With HLE17, we obtain for a 2D sheet of calcium iodide (CaI2) (space group #166) (1L) an E_vac − E_VBM of 8.26 eV.
Calculations on the (11-20) facet of barium hafnium phosphide (BaHfP2) (space group #166) (3.9 Å thick) with DFT (r2SCAN) yield an E_vac − E_VBM of 3.95 eV.
Calculations on CsK2At3 (11-20) (space group #164) (10.4 Å thick) with hybrid DFT (HSE06) yield an E_vac − E_VBM of 5.68 eV.
Calculations on the (100) surface of KNa2CrO4 (space group I-42m) (14.4 Å film) with DFT (r2SCAN) yield an E_vac − E_VBM of 3.90 eV.
Calculations on the (001) facet of yttrium copper sulfide (YCuS2) (space group #19) (6.2 Å thick) with DFT (LDA) yield an E_vac − E_VBM of 5.70 eV.
Calculations on a (001) film of GeO2 (about 10 Å thick) with hybrid DFT (HSE06) yield an E_vac − E_VBM of 8.83 eV.
Calculations on a 2D sheet of SiTe2 with DFT (r2SCAN) yield an E_vac − E_VBM of 5.41 eV.
Calculations on the (11-20) surface of In2Ga2N3As (space group R3m) (7.1 Å film) with DFT (r2SCAN) yield an E_vac − E_VBM of 5.12 eV.
Calculations on a (010) surface slab of ordered Cd0.8Zn0.2S (approximately 10 Å thick, {110} in cubic notation, with oxygen replacing the outermost sulfur) with hybrid DFT (HSE06) yield an E_vac − E_VBM of 6.03 eV.
With DFT-PBEsol, we obtain for the (001) surface of NiTa2O6 (space group P42/mnm) (9.0 Å film) an E_vac − E_VBM of 6.22 eV.
With SCAN+rVV10, we obtain for K2TlPO4 (100) (space group #44) (14.2 Å thick) an E_vac − E_VBM of 5.25 eV.
With DFT-PBEsol, we obtain for a (10-10) surface slab of Na3Ba3AsSb2 (~7 Å thick, indexed on the ordered crystal's axes) an E_vac − E_VBM of 2.96 eV.
With r2SCAN+D3(BJ), we obtain for the (010) facet of indium gallium aluminum antimonide (InGa3AlSb5) (space group #8) (8.8 Å thick) an E_vac − E_VBM of 4.84 eV.
With rev-vdW-DF2, we obtain for the (11-20) facet of calcium mercury bromide (CaHgBr2) (space group #166) (10.4 Å thick) (remark: doubtful: the result may owe much to the strain of another method's geometry) an E_vac − E_VBM of 5.10 eV.
Calculations on a 2D sheet of SnPtS2Se2 (space group #8) (1L) with HSE06+D3 (remark: doubtful) yield an E_vac − E_VBM of 6.01 eV.
With TPSS, we obtain for the (11-20) surface of Al2BP2As (space group P3m1) (9.2 Å film) an E_vac − E_VBM of 5.14 eV.